Calculated properties

- SiO2 on (111) silicon, Si atom (bonded to 4 O at 1.59 to 1.64 Å; 4.0 Å from the defect's centre; 2.2 Å into the amorphous SiO2 from the interface) at an O dangling bond (backed by one Si) (charge 0; spin moment 1 μB; 4.2 Å into the amorphous SiO2 from the interface) in a stack: HSE06 ΔSCF (remark: atoms' shifts narrowly missed their lab check; one small model of the interface; the mean of any spin-split line; atoms move off their sites; the defect has rebonded away from its first site; the frozen core made Si's shifts 12% too large in test molecules; includes this model's interface dipole) Si 2p core-level shift relative to the mean binding energy inside defect-free Si 3.81 eV
- fluorinated anatase TiO2(101), with 10.3 F per nm², reaction Ti(Me2amd)* + 3 F* → Ti vacancy + TiF3(Me2amd)(g) (Me2amd = N,N'-dimethylacetamidinate) at a top Ti atom (originally bonded to 4 O and 2 F), 1.16 nm² cell: RPBE//r2SCAN+rVV10 (remark: not checked against measurements) etch product desorption energy 0.68 eV
- p(2×2)-O/Ir(111) (0.25 ML, fcc hollow), N atom (in C2H7NSi; bonded to 2 C and Si, and to Ir of the surface) of reacted SiH3(NMe2) (split into C2H7NSi (on Ir and O), H (on Ir) and OH (with O from the slab, with no bond to the surface)), coverage 0.98 per nm²: r2SCAN on r2SCAN+rVV10 geometries (remark: other products may be lower) ground-state QTAIM charge of N -1.37 e, Bader charge on N in the core-hole state, including the charge of the hole -1.27 e, adsorbate's uptake of Bader electrons in response to core ionisation (overstates the charge transfer) 0.63
- TiAlN2 (I41/amd), interstitial Br, another low site, Br takes a site of N and pushes that atom out, Br next to 3 Al and 3 Ti and 11 N, host N displaced off the lattice sites, 0.10 Å from the nearest ideal N site: r2SCAN smallest ħω of the three localized Br modes in a rigid host lattice 28 meV, Br LVM energy (middle of 3 modes, fixed host) 32 meV, energy of the highest of the three local vibrational modes of Br in a frozen host lattice 39 meV
- monoclinic zirconium(IV) oxide, As_O center, on the O site with 3 Zr neighbours at a mean 2.09 Å, net spin 0 μB at charge +3 and 1 μB at charge +2, in a metastable form at charge +3: r2SCAN + one-dimensional multiphonon theory with HSE06 coupling (remark: it has rearranged away from the named sites; one charge is never the lowest (negative U); other routes probably dominate; such values missed their lab check badly, and real capture can be far faster) direct multiphonon electron capture cross-section at 300 K, charge state +3 1.7e-16 cm²
- amorphous SiC:H dielectric whose H atomic fraction is 42% (represented by Si40C44H60), reaction Si-CH3 + HBr → Si-Br + CH4 of one molecule with one Si-CH3 bond, at one 1.89 Å bond picked for a low product, with the attacked Si bonded to 4 C, and the leaving C to 3 H and 1 Si at angles of 104°, 109° and 122° to the bond: r2SCAN on r2SCAN+rVV10 geometries (remark: barely checked against measurements; the glass is a bond-switching model; probably about 0.2 eV too low, to judge by coupled cluster on molecules; the highest of 2 saddles; a higher saddle may lie on the way) TS energy (relative to the isolated molecule and bare glass) 1.96 eV, transition-state energy above the molecule's lowest state beside the bond 1.92 eV
- aqueous Ge(OH)F2-OGe(OH)3 + HF2⁻ reaction (Ge–O cleavage, GeO2 cluster model), 3 further explicit waters, etchant at 1 mol/L, associative path: ωB97M-V/C-PCM//B3LYP-D4 (remark: this method missed its lab check) free energy of transition state TS4 relative to the separated reactants, Ge-F formation with transfer of one H, 25 °C -19.5 kJ mol⁻¹, ΔG_IM4 relative to the sum of the isolated reactants (adduct, T = 25 °C) -59.4 kJ mol⁻¹, TS5 Gibbs free energy w.r.t. reactants at infinite separation (H transfer, 25 °C) -42.4 kJ mol⁻¹, Gibbs energy change from the separated reactants to the fifth intermediate (adduct) at 25 °C -58.7 kJ mol⁻¹, G(TS6, Ge-O breaking) − G(separated reactants) at 25 °C -37.7 kJ mol⁻¹
- single-layer Ga2Te3 with an α-In2Se3-type structure, in a form with sixfold metals and the middle anion centred (AbCaB), on the polar form's lattice: LDA (remark: not checked against measurements; rough, as the gap is nearly or fully closed; the gap closes away from the polar form, so it's sensitive to the k-mesh; the polar form is unstable) energy relative to the polar phase 217.28 meV per 5-atom cell
- carbon interstitial (C_i) in the vicinity of the Al2O3–4H-SiC(0001) interface, 5.4 Å into the 4H-SiC from interface 2, the C face, (000-1), of 4H-SiC against Al2O3, bonded to 1 C + 2 Si at charge +2, bonded to 4 Si at charge -2, Fermi level at the VBM of 4H-SiC, against graphite: HSE06 (remark: one site in one model; its depth differs with its charge; not checked against measurements) formation energy of the defect with charge q = +2 3.89 eV, formation energy of the defect with charge q = -1 8.92 eV
- gas-phase reaction RuH2(PF3)4 → RuH2(PF3)3 + PF3: a collision-limit estimate on ωB97M-V//PBE0-D3(BJ) (remark: not checked against measurements) log10 of the upper-bound first-order rate constant (s⁻¹) in the high-pressure limit at 200 °C -0.8, log10 of the upper-bound first-order rate constant (s⁻¹) in the high-pressure limit at 300 °C 2.8, log10 of the upper-bound first-order rate constant (s⁻¹) in the high-pressure limit at 400 °C 5.2
- AlN(0001), with three F for every four top Al atoms, C atom (bonded to H, N and C; C-N 1.35 Å, C-C 1.38 Å) of intact adsorbed pyridine, coverage 1.00 per nm²: r2SCAN ΔSCF on r2SCAN+rVV10 geometries (remark: not checked against measurements; the slab has an unscreened polarization field; a bond of the surface opens) C 1s core-level shift relative to C bound to H, N and C in pyridine vapour 0.15 eV, initial-state part of the C 1s shift (relative to C bonded to H, N and C in gaseous pyridine) 1.41 eV, final-state (screening) part of the C 1s shift (relative to C bonded to H, N and C in gaseous pyridine) -1.26 eV
- monoclinic HfO2(-111) hydroxylated to 2.3 terminal OH/nm² and 2.3 bridging OH/nm², reaction O-H* + SiH3Cl → O-SiH3* + HCl (first ligand exchange), 1.31 nm² cell: rev-vdW-DF2//r2SCAN+rVV10 (remark: not checked against measurements) reactant adsorption energy (negative if bound) -1.19 eV, E_rxn at the preferred site among those considered (non-interacting reactants to non-interacting products) -0.21 eV
- 3C-SiC (F-43m), Pt on Si's site, 3C polytype, charge +1, spin 1/2, about C1 symmetry, nucleus: C with 4 Si at 1.88 to 1.89 Å, 4.76 Å from the atom with the most spin, mean of 2 alike: PBEsol on HSE06 geometries ¹³C isotropic hyperfine parameter a_iso 18.2 MHz, axial component b of the carbon-13 hyperfine tensor (A∥ = a + 2b) 2.61 MHz, spin-up minus spin-down electron count in the atom's Voronoi cell 0.026 electrons
- gas-phase reaction NiClF + HF → NiF2 + HCl: ωB97M-V//ωB97X-D3(BJ) (remark: this method missed its lab check on transition metals' reaction enthalpies) enthalpy of reaction at 298 K 46.6 kJ mol⁻¹, ΔG of reaction at 100 °C and 1 bar 48.2 kJ mol⁻¹, ΔG of reaction at 200 °C and 1 bar 48.4 kJ mol⁻¹, ΔG of reaction at 300 °C and 1 bar 48.5 kJ mol⁻¹, ΔG of reaction at 400 °C and 1 bar 48.5 kJ mol⁻¹
- (110)-oriented MgF2 surface, reaction Mg(OCH3)* + F* + CH3OH(g) → Mg(OCH3)2* + HF(g) at a top Mg atom (originally bonded to 5 F), 1.58 nm² cell: r2SCAN+rVV10 (remark: not checked against measurements; a state may be metastable) ΔE_uptake of the ligand 0.70 eV
- Zr in place of one Ru atom in the top plane of the Ru(10-11) surface: r2SCAN+rVV10 on rescaled rev-vdW-DF2 geometries (remark: the same calculation in rev-vdW-DF2 missed its lab check on pure metals) energy to replace one ruthenium atom with zirconium using the elemental solids as reservoirs -2.00 eV, E_seg (vs. equivalent site 4.4 Å deep, negative when this site is preferred) -1.55 eV
- a-In–Ga–Zn–O with cation ratio In:Ga:Zn = 1:3:6, O atom (bonded to 2 Ga and 1 Zn at 1.85 to 1.99 Å), defect-free, quenched sample 7: LAK on r2SCAN geometries (remark: such values missed their lab check; a learned potential made the glass) C_Q(¹⁷O) 5.51 MHz
- orthorhombic yttrium(III) fluoride, Ni_Y center: r2SCAN (remark: this charge state isn't settled) nearest-neighbour distance d_NN of Ni (neighbour: F), charge -3 1.81 angstrom, Ni dopant offset from the lattice site at q = -3 1.63 angstrom
- V_As near the In0.5Ga0.5As/InP(001) interface, with the In0.5Ga0.5As pseudomorphic, 3.7 Å into the In0.5Ga0.5As from interface 1, at a site bonded to 2 Ga + 2 In: HISS (remark: one site in one model; one charge is only metastable; the same calculation in HSE06 missed its lab check) +3/+1 CTL relative to the In0.5Ga0.5As VBM -0.06 eV, +2/+1 CTL relative to the In0.5Ga0.5As VBM -0.35 eV, +1/0 CTL relative to the In0.5Ga0.5As VBM 1.00 eV
- wurtzite ZnO (P63mc), Sn on Zn's site next to a vacancy of Zn, in its lowest form at each charge: HSE06 (remark: energies and stresses disagree on it; not checked against measurements) pressure dependence of the (+1/0) level above E_V, d(E_T − E_V)/dP -18 meV/GPa, linear pressure coefficient of E_CBM − ε(+1/0) 34 meV/GPa
- alpha-quartz silicon(IV) oxide (No. 154), nearest-neighbor F_O–S_O pair, net spin 1 μB at charge 0 and 0 μB at charge -1, in a metastable form at charge 0: HSE06 (remark: it has rearranged away from the named sites; one charge is never the lowest (negative U); such energies were too low in their lab check) E_em for electron capture at q = 0 (vertical, if radiative) 0.16 eV, vertical photoionisation energy for electron release from charge state -1 5.28 eV, vertical transition energy for radiative hole capture, initial charge state -1 2.54 eV, vertical valence-band-to-defect transition energy, initial charge 0 7.66 eV
- V_N near the Al0.5Ga0.5N/GaN(0001) interface, with the Al0.5Ga0.5N pseudomorphic, 4.2 Å into the GaN from interface 1, the Ga face, (0001), of GaN against Al0.5Ga0.5N, at a site bonded to 4 Ga: TASK (remark: one site in one model; shallow levels aren't counted) preferred charge state in the p-type limit (Fermi level at the GaN VBM) 1 e, stable defect charge state at E_F = E_C of GaN -1 e
- GaSb (gallium(III) antimonide), nearest-neighbor Be_Ga–Te_Sb pair, charge 0, C3v symmetry, local vibrational mode: the 2nd highest of 2: r2SCAN proportion of the vibrational mode's kinetic energy localised on the beryllium of the defect 0.95, vibration angle of the defect's Be atom from a ⟨111⟩ direction 0 °
- fluorinated (111) face of bixbyite-structured Y2O3 carrying 3.1 bridging fluorine atoms per square nanometer, O atom (in C5H7O2; bonded to C, and to 2 Y of the surface) of reacted acetylacetone (enol) (split into C5H7O2 (on Y) and H (on O)), coverage 0.52 per nm²: HSE06 ΔSCF on r2SCAN+rVV10 geometries (remark: its lab check passed, but had no case like this; other products may be lower) O 1s binding energy (referenced to the vacuum level of the adsorbate-free surface, calibrated to one measured line) 536.43 eV, O 1s CLS relative to the substrate component 2.51 eV
- gaseous Hf(CF3)(NMe2)3, name: tris(dimethylamido)(trifluoromethyl)hafnium: ωB97X-D3(BJ) zero-point energy 7.053 eV
- amorphous In-Zn oxide (In:Zn = 1:1), In atom (bonded to 6 O; to 5 O without the defect; 3.80 Å from the defect) at an O vacancy (charge 0; the missing O was bonded to 4 In; nearest metals In at 1.4 Å, In at 2.0 Å, In at 2.4 Å, In at 2.5 Å and Zn at 3.3 Å): HSE06 on r2SCAN geometries (remark: such values missed their lab check, which had only other elements; a learned potential made the glass; the sign means little, as η is near 1) ¹¹⁵In quadrupole coupling C_Q (eQV_zz/h) 183 MHz
- decomposition step of surface-bound cyclic C(CO)CHCHCHCH to cyclic C(CO)CCHCHCH plus adsorbed H on Pt(111): r2SCAN+rVV10//rev-vdW-DF2 (remark: the same calculation in rev-vdW-DF2 missed its lab check) reaction barrier measured from the adsorbed reactant 1.34 eV, E_TS relative to the gas-phase reactant -2.43 eV
- Ti3SiC2 (titanium carbosilicide) (No. 194), vacancy-mediated Sc diffusion, on Si's site, paired with a vacancy of Si: PBEsol on r2SCAN geometries (remark: not checked against measurements) solute–vacancy binding energy (positive = attractive) -0.07 eV
- solid Al2(NMe2)4(Me)2, molecular crystal, space group P21/c, 4 formula units per primitive cell, hypothetical packing copied from the Ga analogue, an ordered model of a disordered crystal: rev-vdW-DF2 (remark: this method missed its lab check on differences between like compounds; melting and decomposition are ignored; this method overstates metal-organics' vapor pressures, on average over tenfold; this functional's sublimation energies depend on the pseudopotentials) log10 of the vapor pressure in Pa at 25 °C -1.9, log10 of the vapor pressure in Pa at 50 °C -0.5, log10 of the vapor pressure in Pa at 100 °C 1.7, log10 of the vapor pressure in Pa at 150 °C 3.4, T_sub at a vapor pressure of 1 Torr 384 K
- CaF2(111), ligand transfer F* + SiCl2(CH3)2 → Cl* + SiFCl(CH3)2, which hands Cl to a top Ca atom (originally bonded to 7 F), 1.52 nm² cell: RPBE//r2SCAN+rVV10 (remark: r2SCAN+rVV10 missed its lab check on barriers; a lower path may exist) activation barrier relative to the adsorbed state 0.86 eV, apparent activation barrier relative to the separated reactants 1.21 eV, reverse activation barrier relative to an intermediate 1.58 eV, overall energy barrier, desorption included (largest energy rise from any state to any later state) 1.21 eV
- the gas-phase protolysis RuCl4 + HBr → RuBrCl3 + HCl: PBE0-D3(BJ) on a saddle from the learned potential OrbMol-v2 (remark: not checked against measurements; DFT didn't confirm this saddle; a ground state's spin is unsure) electronic energy change from the separated reactants to the transition structure on the singlet potential energy surface 30.3 kJ mol⁻¹
- interstitial O near the interface of SiO2 with the polar 4H-SiC faces, (0001) and (000-1), 2.0 Å into the amorphous SiO2 from interface 2, the C face, (000-1), of 4H-SiC against SiO2, bonded to 1 O + 1 Si at charge 0, bonded to 2 Si at charge -2: TASK (remark: one site in one model; its rebonding leaves an atom further out short of a bond; not converged with the cell's size; its depth differs with its charge; the same calculation in HSE06 missed its lab check) ε(-1/-2) − E_VBM, 4H-SiC 1.80 eV